Simulation summary

[SevenNet-l3i5 (machine-learned potential)] BaSrCaRuO6 in I-4 (remark: doubtful: the cell and its end members may not have kept one structure): mixing enthalpy with respect to I4/m Ba2CaRuO6 and I4/m Sr2CaRuO6 = 6.123 meV atom⁻¹